First-principles data

PZT 50/50 (Pb2ZrTiO6) [#123] | PBE+rVV10L+U | direction-averaged hole mass mh (harmonic mean): 0.457 m₀
Li6SbBi [#166], +1% (0001) biaxial strain | DFT (PBEsol) | direction-averaged hole mass mh (harmonic mean): 0.219 m₀ | energy relative to the unstrained structure: 0.740 meV/atom | mean in-plane stress (negative in compression): 0.910 GPa
Ba2ZrTiO6 [#123] | DFT (PBEsol) | direction-averaged hole mass mh (harmonic mean): 1.204 m₀
LuScSi2O7 [#5], -3% (001) biaxial strain | DFT (PBEsol) (remark: doubtful) | direction-averaged hole mass mh (harmonic mean): 3.008 m₀
magnesium germanium nitride (MgGeN2) [#160] | DFT (r2SCAN) (remark: doubtful) | direction-averaged hole mass mh (harmonic mean): 0.556 m₀
GeSi2N4 [#6], uniaxial strain ∥ [001]: -3% | DFT (PBE) | direction-averaged hole mass mh (harmonic mean): 1.190 m₀ | energy relative to the unstrained structure: 8.464 meV/atom | longitudinal stress in uniaxial tension (+) or compression (−): -7.460 GPa
cubic barium titanate [#221], (001) plane strained biaxially by +3%, remaining dimensions unchanged | PBEsol+U (remark: doubtful) | direction-averaged hole mass mh (harmonic mean): 1.148 m₀
CaCu2GeSe4 [#82] | DFT (PBEsol) (remark: doubtful: the gap is so narrow that the bands may be inverted) | direction-averaged hole mass mh (harmonic mean): 0.214 m₀
LaSc5Al2O12 [#8] | DFT (PBEsol) | direction-averaged hole mass mh (harmonic mean): 2.186 m₀
K4Br3Cl [Im-3m] | r2SCAN+D4 | direction-averaged hole mass mh (harmonic mean): 1.093 m₀ | Voigt–Reuss–Hill shear modulus: 11.22 GPa | E_Hill: 28.44 GPa | second-order elastic constant C11: 48.59 GPa | second-order elastic constant C12: 6.35 GPa
KLaO2 [#166] | MS2 | direction-averaged hole mass mh (harmonic mean): 1.586 m₀
LaYTa2O8 [P2] | DFT (PBE) | direction-averaged hole mass mh (harmonic mean): 2.286 m₀
CdBe4Se5 [#119] | DFT (PBEsol) | direction-averaged hole mass mh (harmonic mean): 0.422 m₀
Mg3Y2Bi4 [P-43m] | DFT (PBEsol) | direction-averaged hole mass mh (harmonic mean): 0.313 m₀
Sc2TiFeO6 [#38] | DFT (r2SCAN) (remark: doubtful) | direction-averaged hole mass mh (harmonic mean): 4.165 m₀
ordered In0.75Ga0.25P [#38] | DFT-LDA | direction-averaged hole mass mh (harmonic mean): 0.127 m₀